| formula | system | functional | energy of the S = 0 state relative to the S = 1 state [kJ/mol] | energy of the S = 2 state relative to the S = 1 state [kJ/mol] |
|---|---|---|---|---|
| gaseous Cr(C13H19)2 (C13H19 has SMILES C=C(C)[CH-]C1=CCC2CC1C2(C)C) | from the crystal with space group P212121, 8 formula units per primitive cell | r2SCAN on an unrelaxed geometry taken from a crystal | 110 | 190 |